lithium copper titanium telluride (LiCu3TiTe4) in P-43m by PBEsol => heat of formation -0.42 eV/atom
intermetallic CdMnSn in P4/nmm by LDA (VWN) (remark: not the ground state) => N(E) within ~0.4 eV of E_F 0.768 states/eV per atom, maximum atom-resolved spin moment 3.352 μB
barium ruthenium lead oxide (BaRuPb2O6) in R-3 by HSE06 (remark: without LO-TO splitting) => ω_max(Γ) 640 1/cm
ordered ZnSe0.75Te0.25 in Cm by PET-MAD-S 1.6 (machine-learned potential) => bulk modulus B_0 56 GPa
Ta2C in P-31m by LDA => N(E) within ~0.4 eV of E_F 0.396 states/eV per atom
ordered CdS0.5Te0.5 in Pmn21, under 1.5 GPa by r²SCAN => minimum optical phonon frequency ω_min at the Γ point (imaginary modes negative) 30.27 1/cm
intermetallic Pt2Al3 in R-3m by HISS => theoretical bandgap 0.00 eV
ordered In0.5Ga0.5As0.25P0.75 in R3m, under 0.5 GPa by r²SCAN => average volume per atom 23.7 Å³/atom
ordered InP0.5As0.5 in P21/m by PET-OMAD-S (machine-learned potential) => heat of formation -0.08 eV/atom
Al2PBi in I-42d by r²SCAN => heat of formation -0.32 eV/atom
CaSn4Se3S2 in Cm by PBEsol => average volume per atom 25.3 Å³/atom
hafnium zinc gallium oxide (Hf4ZnGaO2) in P-6m2 by PBEsol => mass density 12.08 g cm⁻³, ⟨d_NN⟩ 2.389 Å, a 3.187 Å, c 13.76 Å, O-site bond length averaged over the 6 nearest neighbours 2.244 Å
Hf3ZrO2S2 in P3m1 by MACE-MPA-0 (machine-learned potential) => average volume per atom 15.0 Å³/atom
dehydroxylated pyrophyllite (Al2Si4O11) in P-1, +0.75% uniaxial strain along [010] by rVV10 => minimum optical phonon frequency ω_min at the Γ point (imaginary modes negative) 79.64 1/cm
intermetallic Pt3Al in Pm-3m, (110) in-plane biaxial strain of +0.8% by LDA (remark: without LO-TO splitting) => ω_max(Γ) 235 1/cm
copper indium aluminum sulfide (CuIn4AlS8) in P-42m, in the unit cell of CuIn4AlSe8 by PET-OMat-S (machine-learned potential) => minimum optical phonon frequency ω_min at the Γ point (imaginary modes negative) 47.76 1/cm